Calculated properties

formula & case & method & remark & result \\
\hline
surface reaction Rh(hfac)(CO)2(ads) → Rh(CO)2(ads) + hfac(ads) on Rh(100) & hfac: hexafluoroacetylacetonate & harmonic transition-state theory on r²SCAN+rVV10//rev-vdW-DF2 & the same calculation in rev-vdW-DF2 missed its lab check on barriers; the saddle has no imaginary mode on a rigid slab; the barrier may be too low, as DFT didn't follow the whole path & 200 °C forward rate constant, log10(k/s⁻¹) 3.6; 300 °C forward rate constant, log10(k/s⁻¹) 5.3; 400 °C forward rate constant, log10(k/s⁻¹) 6.5; 300 °C reverse rate constant per site at unit coverages, log10(k/s⁻¹) 6.0; log10 of the reaction probability per gas-surface collision at 300 °C 0.0 \\
reaction Ni(tmeda)(C2H4)Cl* → Ni(tmeda)Cl* + C2H4* on Al-terminated Ni2Al3(10-11) & tmeda: tetramethylethylenediamine & harmonic transition-state theory on RPBE//rev-vdW-DF2 & the saddle has no imaginary mode on a rigid slab & 200 °C forward rate constant, log10(k/s⁻¹) 12.5; 300 °C forward rate constant, log10(k/s⁻¹) 12.5; 400 °C forward rate constant, log10(k/s⁻¹) 12.5; 300 °C reverse rate constant per site at unit coverages, log10(k/s⁻¹) -2.5 \\